Calculated properties

r2SCAN gives an O atom (of a hydroxyl; neighbours Zn at 2.05 Å (which has 3 O), In at 2.14 Å (5 O); H at 0.973 Å; 0.97 Å from the defect) at interstitial H (charge -1; as a hydroxyl; nearest metals Zn at 2.6 Å, In at 2.8 Å, Ga at 2.9 Å, Ga at 2.9 Å and In at 3.1 Å) in low-density amorphous InGaZnO₄ (5.53 g/cm³) (remark: such values missed their lab check; a learned potential made the glass; it may ionize in a larger cell; metals trap two of the electrons, and in HSE06 such forms are almost never as stable as charge +1) a ¹⁷O QCC (C_Q) of -5.84 MHz and an asymmetry parameter η of the electric field gradient tensor of 0.64.